{"formula": "xenotime YPO4", "sg": "I41/amd", "xc": "GGA-PBEsol", "elastic constant C33 [GPa]": 364.2, "elastic constant C44 [GPa]": 74.14, "Poisson's ratio (Hill average)": 0.310, "longitudinal speed of sound in a polycrystal [km/s]": 7.351, "transverse speed of sound in a polycrystal [km/s]": 3.858, "elastic Debye temperature [K]": 563.4}
{"formula": "trigonal NbTa2CN2", "sg": "P3m1", "xc": "GGA-PBEsol", "elastic constant C33 [GPa]": 838.2, "elastic constant C44 [GPa]": 190.8, "Drude plasma energy (mean over directions) [eV]": 3.958, "Drude plasma energy (in the basal plane) [eV]": 4.735, "Drude plasma energy (along c) [eV]": 1.468, "resistivity times mean free path, ρλ (mean over directions) [10⁻¹⁶ Ω m²]": 13.68}
{"formula": "SiC", "sg": "P-6m2", "case": "-1% biaxial strain in the (0001) plane", "xc": "rev-vdW-DF2", "elastic constant C33 [GPa]": 33.24, "elastic constant C44 [GPa]": 9.46, "energy relative to the unstrained cell [meV/atom]": 6.238, "mean in-plane stress, positive in tension [GPa]": -7.239, "Poisson's ratio (Hill average)": 0.258, "experiment": "unstrained SiC (phase not stated): Poisson's ratio 0.19 (ceramic, sintered)"}
{"formula": "hexagonal NbKS2", "sg": "P6_3/mmc", "xc": "GGA-PBEsol", "elastic constant C33 [GPa]": 165.8, "elastic constant C44 [GPa]": 45.68, "Poisson's ratio (Hill average)": 0.237, "longitudinal speed of sound in a polycrystal [km/s]": 5.903, "transverse speed of sound in a polycrystal [km/s]": 3.467, "elastic Debye temperature [K]": 424.9}
{"formula": "tetragonal Al3NiPtRh", "sg": "P4mm", "xc": "GGA-PBEsol", "elastic constant C33 [GPa]": 224.9, "elastic constant C44 [GPa]": 111.1, "Drude plasma energy (mean over directions) [eV]": 5.406, "Drude plasma energy (in the basal plane) [eV]": 5.417, "Drude plasma energy (along c) [eV]": 5.385, "resistivity times mean free path, ρλ (mean over directions) [10⁻¹⁶ Ω m²]": 12.27}
{"formula": "hexagonal WTa2N3", "sg": "P-62m", "xc": "r²SCAN", "elastic constant C33 [GPa]": 641.9, "elastic constant C44 [GPa]": 162.6, "Drude plasma energy (mean over directions) [eV]": 4.422, "Drude plasma energy (in the basal plane) [eV]": 3.856, "Drude plasma energy (along c) [eV]": 5.378, "resistivity times mean free path, ρλ (mean over directions) [10⁻¹⁶ Ω m²]": 12.53}
{"formula": "tetragonal Ca3BN3", "sg": "P4/mmm", "case": "(001) in-plane biaxial strain of -1.2%", "xc": "GGA-PBEsol", "elastic constant C33 [GPa]": 153.4, "elastic constant C44 [GPa]": 8.59, "energy relative to the unstrained cell [meV/atom]": 2.475, "mean in-plane stress, positive in tension [GPa]": -2.329, "Poisson's ratio (Hill average)": 0.354}
{"formula": "tetragonal PtRuHfSi2", "sg": "I-4m2", "xc": "r²SCAN", "elastic constant C33 [GPa]": 383.4, "elastic constant C44 [GPa]": 77.39, "Drude plasma energy (mean over directions) [eV]": 5.037, "Drude plasma energy (in the basal plane) [eV]": 4.404, "Drude plasma energy (along c) [eV]": 6.110, "resistivity times mean free path, ρλ (mean over directions) [10⁻¹⁶ Ω m²]": 13.49}